With PBEsol, we obtain for orthorhombic Rb2Ag8Te3Se3 (space group Pmm2, No. 25) a density of 6.829 g/cm³, a mean distance to the nearest neighbour of 2.796 Å, a lattice constant a of 4.337 Å, a lattice constant b of 10.57 Å, a lattice constant c of 8.769 Å and a mean distance from Rb to its 4 nearest neighbours of 3.527 Å. With HSE06, we obtain for monoclinic Ge3Si5 (space group Pm, No. 6) a theoretical widest gap near the Fermi level of 1.008 eV and a theoretical gap between filled and empty levels of 1.008 eV. With PBE+D3(BJ), we obtain for the (100) tetragonal AgInSe2 surface (space group P4/nmm, No. 129) (thickness t = 3.9 Å) a work function of 4.3 eV. Calculations on the (110) L10 MnGa surface (space group P4/mmm, No. 123) (thickness t = 11.3 Å) with LDA yield a density of states within about 0.2 eV of the Fermi level of 0.660 states/eV per atom, a spin polarisation near the Fermi level of -20.95 % and a largest spin moment on one atom of 3.428 μB. With PBEsol, we obtain for a neutral v_Te center (next to 1 Pt and 2 Sn) in monoclinic SnPtTe4 (space group P2/m, No. 10) (24-atom host supercell, chemical potentials taken from the elemental phases) a defect formation energy of 1.3 eV. With PBE, we obtain for the (100) orthorhombic Mg5SSe3Te surface (space group Imm2, No. 44) (thickness t = 8.6 Å) a mean distance to the nearest neighbour of 2.529 Å, a distance between the film's outermost nuclei of 7.397 Å and a shortest distance between two atoms of 2.410 Å. Calculations on the (100) monoclinic FePd2Ni4 surface (space group C2/m, No. 12) (thickness t = 12.7 Å) with PBEsol yield a surface energy of 2.2 J/m². Calculations on the (10-10) surface of CoFe (space group R-3m) (4.3 Å film) with PBE (remark: doubtful: it includes the strain energy of another functional's geometry) yield a surface energy of 2.7 J/m².